Relaxed structures from a DFT study of the asymmetric 61.9° grain boundary (1 -5 5)/(-7 -1 1) (Σ17) in fcc Al

They can include metastable forms and reference structures, such as a clean host or a free molecule. Learned potentials proposed many of the starting structures, and made any amorphous part.

A form of the boundary (Al165), relaxed in r2SCAN:
165
Lattice="8.4739 0 0.0036 1.4123 10.086 0.0057 1.424 -3.325 31.2871" pbc="T T T"
Al 1.412 1.983 0.276
Al 4.237 1.983 0.276
Al 7.062 1.983 0.276
Al 1.413 5.927 0.855
Al 4.238 5.927 0.855
Al 7.062 5.927 0.855
Al 4.238 9.883 1.395
Al 7.062 9.883 1.395
Al 9.887 9.883 1.395
Al 2.826 3.764 1.958
Al 5.651 3.764 1.958
Al 8.475 3.764 1.958
Al 2.827 7.697 2.525
Al 5.651 7.697 2.525
Al 8.476 7.697 2.525
Al 1.414 1.584 3.065
Al 4.239 1.585 3.065
Al 7.064 1.584 3.065
Al 1.415 5.538 3.689
Al 4.239 5.538 3.689
Al 7.064 5.538 3.689
Al 4.24 9.472 4.179
Al 7.065 9.472 4.179
Al 9.889 9.472 4.178
Al 2.828 3.387 4.748
Al 5.653 3.387 4.748
Al 8.477 3.387 4.748
Al 2.829 7.305 5.345
Al 5.653 7.305 5.345
Al 8.478 7.305 5.345
Al 1.417 1.16 5.818
Al 4.241 1.16 5.818
Al 7.066 1.16 5.818
Al 1.417 5.16 6.601
Al 4.242 5.16 6.601
Al 7.066 5.16 6.601
Al 4.242 9.144 6.974
Al 7.066 9.144 6.974
Al 9.892 9.144 6.973
Al 2.831 2.866 7.445
Al 5.655 2.866 7.445
Al 8.48 2.866 7.445
Al 2.831 7.124 8.175
Al 5.655 7.124 8.176
Al 8.48 7.125 8.176
Al 1.419 0.626 8.776
Al 4.244 0.626 8.776
Al 7.069 0.625 8.776
Al 1.42 3.267 9.684
Al 4.245 3.268 9.684
Al 7.07 3.267 9.684
Al 4.244 5.924 10.145
Al 7.069 5.923 10.144
Al 9.894 5.923 10.145
Al 4.245 8.741 10.328
Al 7.069 8.74 10.327
Al 9.894 8.74 10.328
Al 2.834 1.391 11.161
Al 5.658 1.391 11.161
Al 8.483 1.391 11.161
Al 2.834 4.191 11.857
Al 5.659 4.191 11.857
Al 8.483 4.191 11.857
Al 2.834 6.988 12.276
Al 5.659 6.988 12.276
Al 8.483 6.988 12.275
Al 1.422 -0.401 12.754
Al 4.247 -0.401 12.754
Al 7.071 -0.401 12.754
Al 1.423 2.369 13.424
Al 4.247 2.368 13.424
Al 7.072 2.368 13.423
Al 4.248 5.199 14.019
Al 7.072 5.199 14.019
Al 9.897 5.199 14.019
Al 4.248 7.949 14.515
Al 7.073 7.949 14.515
Al 9.897 7.949 14.515
Al 2.837 0.585 15.047
Al 5.661 0.585 15.047
Al 8.486 0.585 15.047
Al 2.837 3.388 15.644
Al 5.662 3.388 15.644
Al 8.486 3.388 15.644
Al 2.838 6.191 16.242
Al 5.662 6.191 16.242
Al 8.487 6.191 16.242
Al 1.426 -1.173 16.773
Al 4.251 -1.173 16.773
Al 7.075 -1.172 16.773
Al 1.427 1.577 17.269
Al 4.251 1.577 17.269
Al 7.076 1.577 17.269
Al 4.252 4.408 17.865
Al 7.076 4.408 17.865
Al 9.901 4.408 17.865
Al 4.252 7.178 18.534
Al 7.077 7.178 18.534
Al 9.901 7.178 18.534
Al 2.84 -0.211 19.013
Al 5.665 -0.212 19.013
Al 8.49 -0.212 19.013
Al 2.84 2.586 19.431
Al 5.665 2.586 19.431
Al 8.489 2.586 19.431
Al 2.841 5.386 20.127
Al 5.666 5.386 20.127
Al 8.49 5.385 20.127
Al 1.429 -1.963 20.96
Al 4.254 -1.963 20.961
Al 7.079 -1.964 20.961
Al 1.43 0.854 21.144
Al 4.255 0.854 21.144
Al 7.079 0.853 21.143
Al 4.254 3.51 21.604
Al 7.078 3.509 21.604
Al 9.903 3.51 21.604
Al 4.255 6.151 22.512
Al 7.08 6.15 22.512
Al 9.904 6.151 22.512
Al 2.844 -0.348 23.112
Al 5.669 -0.347 23.113
Al 8.493 -0.347 23.113
Al 2.844 3.911 23.843
Al 5.668 3.911 23.843
Al 8.493 3.911 23.843
Al 1.432 -2.367 24.315
Al 4.257 -2.367 24.315
Al 7.081 -2.367 24.314
Al 4.257 1.616 24.687
Al 7.082 1.617 24.688
Al 9.907 1.616 24.687
Al 4.257 5.617 25.47
Al 7.082 5.617 25.47
Al 9.907 5.617 25.47
Al 2.846 -0.529 25.943
Al 5.67 -0.529 25.943
Al 8.495 -0.529 25.943
Al 2.846 3.39 26.541
Al 5.671 3.39 26.54
Al 8.496 3.39 26.54
Al 1.434 -2.696 27.11
Al 4.259 -2.696 27.11
Al 7.083 -2.696 27.11
Al 4.259 1.239 27.599
Al 7.084 1.239 27.599
Al 9.909 1.239 27.599
Al 4.26 5.192 28.223
Al 7.084 5.192 28.223
Al 9.909 5.192 28.224
Al 2.848 -0.92 28.763
Al 5.672 -0.92 28.763
Al 8.497 -0.92 28.763
Al 2.848 3.013 29.33
Al 5.673 3.013 29.33
Al 8.497 3.013 29.33
Al 1.436 -3.106 29.893
Al 4.261 -3.106 29.893
Al 7.086 -3.106 29.893
Al 4.261 0.849 30.433
Al 7.086 0.849 30.433
Al 9.911 0.849 30.433
Al 4.262 4.793 31.012
Al 7.087 4.793 31.012
Al 9.911 4.793 31.012
